Crystal  Theory  Remark  Computed Tauc band gap [eV]  Refractive index at 633 nm
a-Si$_{0.62}$Mg$_{0.17}$Y$_{0.11}$Al$_{0.1}$O$_{x}$N$_{y}$ (N/(N+O) = 0.2)  r2SCAN with HSE06's shift  a learned potential made the glass  5.45  1.697
a-Al$_{0.59}$Hf$_{0.26}$Si$_{0.15}$O$_{x}$N$_{y}$ (N/(N+O) = 0.32)  r2SCAN with HSE06's shift  a learned potential made the glass  4.54  1.958